Q: What does optB88-vdW give for a neutral Sc-on-Ag antisite defect in Sc2Pd2Ag [P4/mbm, #127] (30-site supercell)?
A: The density of states within about 0.4 eV of the Fermi level is 0.733 states/eV per atom.

Q: What does HSE06 give for the (100) surface plane of ordered In0.4Ga0.6P [I-4m2, #119] (5.9-Å-thick slab)?
A: The mean distance to the nearest neighbour is 2.412 Å, the distance between the film's outermost nuclei is 4.602 Å and the shortest distance between two atoms is 2.353 Å.

Task: estimate the r²SCAN result for Ta4NiP [P4/mcc, #124].
Answer: volume 15.4 Å³ per atom

Task: estimate the optB88-vdW result for VW5N6 [P-6m2].
Answer: density of states within about 0.4 eV of the Fermi level 0.504 states/eV per atom